First-principles data

Calculations on the etch step (*O)3Si(OH) + HCl(g) → (*O)2SiCl(OH) + *OH (HCl breaking the Si-O back bond) on amorphous SiO2 with 1.4 free OH per nm² (at the Si that starts bonded to O at 1.62, O at 1.64, O at 1.64 and O at 1.66 Å, whose 1.66 Å bond breaks, 1.45 nm² cell) with r²SCAN+rVV10 (remark: this method missed its lab check on barriers; one patch of a glass that a learned potential made; one site of one small amorphous model; other bonds change too; the surface is metastable, as it has a lower form) yield an activation barrier (from the adsorbed state) of 1.18 eV, a transition-state energy (relative to the separated reactants) of 0.69 eV, a reverse barrier of 2.21 eV and an overall barrier (largest rise from any state to a later one) of 1.18 eV. Calculations on Si3Ge (P-4m2) with Al on 2.08% of the Si sites (7.5×10²⁰ cm⁻³) (ordered alloy, periodic array of neutral dopants, site beside 2 Si and 2 Ge, at the undoped r2SCAN lattice, site symmetry mm2, no spin-orbit coupling) with r2SCAN (remark: not checked against measurements) yield a theoretical band gap of the undoped host of 0.553 eV. With r²SCAN-D4//rev-vdW-DF2, we obtain for solid Ti(NO3)4 (molecular crystal, space group P21/c, 4 formula units per primitive cell) (remark: the same calculation in rev-vdW-DF2 missed its lab check on differences between like compounds) a static sublimation energy (no vibrations) of 76.2 kJ/mol, a sublimation enthalpy at 298 K of 70.9 kJ/mol and a D4 dispersion part of the static sublimation energy of 43.2 kJ/mol. With LAK ΔSCF on r²SCAN geometries, we obtain for a random atom in non-crystalline In–Ga–Zn oxide with [In]:[Ga]:[Zn] = 2:2:1 (pristine) (remark: not checked against measurements; a learned potential made the glass) a core-level O 1s binding-energy shift (relative to its element's mean in the defect-free film, mean over 64 sites) of 0.00 eV, a core-level O 1s binding-energy shift (relative to its element's mean in the defect-free film, lowest of 64 sites) of -0.85 eV, a core-level O 1s binding-energy shift (relative to its element's mean in the defect-free film, highest of 64 sites) of 0.93 eV, a scatter (1σ) of the core-level O 1s binding-energy shift (over 64 sites) of 0.45 eV, a core-level O 1s binding-energy shift (relative to its element's mean in the defect-free film, mean over the 11 sites where it's bonded to 2 In and 1 Ga) of -0.10 eV and a core-level O 1s binding-energy shift (relative to its element's mean in the defect-free film, mean over the 5 sites where it's bonded to 2 In, 1 Ga and 1 Zn) of -0.08 eV.